DFT results

1. cubic ordered Mg0.75Cd0.25Te (space group P-43m), -1% strain applied along the [111] axis: PBEsol strain energy per atom 0.480 meV atom⁻¹, uniaxial normal stress (compression negative) -0.435 GPa
2. 2H-VTe2 (space group P63/mmc): SCAN magnetization M 0.3 μ_B/atom
3. tetragonal WRuIr2 (space group I-4m2): TASK theoretical bandgap energy 0.0 eV
4. Zn3Si2GeP6 (space group C2): PET-MAD-S 1.6+D3(BJ) (machine-learned potential) bulk modulus K 83 GPa
5. tetragonal ordered Al0.5In0.375Ga0.125 (space group P4/mmm): PET-OMat-S (machine-learned potential) (remark: doubtful: it relaxed to a cell whose proportions differ from the given one's by over 8%; without LO-TO splitting) highest-frequency Γ mode without LO–TO splitting 207 cm⁻¹
6. ecandrewsite (ZnTiO3), +2.25% strain applied along the [0001] axis: HSE06 theoretical minimum vertical band gap 4.771 eV; vs measured: unstrained ZnTiO3 (R-3): band gap = 3.1 eV
7. tetragonal Ti2Ru3AgAl2 (space group P4/mmm): PET-OMAD-S (machine-learned potential) shear modulus (VRH average) 91.96 GPa, E_VRH 234.7 GPa, elastic tensor component C11 328.4 GPa, elastic tensor component C12 109.1 GPa, elastic tensor component C13 110.1 GPa, elastic tensor component C33 263.1 GPa
8. cubic LuIr4Au (space group F-43m): WC (remark: doubtful: it includes the strain energy of another functional's geometry) formation energy per atom -0.2 eV atom⁻¹